Simulation summary

crystal & space group & system & method & remark & M$_{tot}$ (q = +1) [Bohr magnetons] \\
\hline
polar orthorhombic hafnium oxide & No. 29 & F incorporated on the O sublattice adjacent to Sr incorporated on the Hf sublattice & DFT-HSE06 & the host may rearrange around F_O–Sr_Hf(+1) & 0 \\